reduced-density amorphous InGaZnO₄ (ρ = 4.75 g cm⁻³), O atom (bonded to 2 In and 1 Zn; 2.61 Å from the defect) at interstitial H (charge -1; as a hydroxyl; nearest metals Zn at 2.4 Å, In at 2.5 Å, Zn at 2.5 Å, Zn at 2.9 Å and Ga at 3.1 Å); LAK on r2SCAN geometries (remark: such values missed their lab check; a learned potential made the glass; metals trap two of the electrons, and in HSE06 such forms are almost never as stable as charge +1); ¹⁷O quadrupolar coupling constant C_Q: 5.92 MHz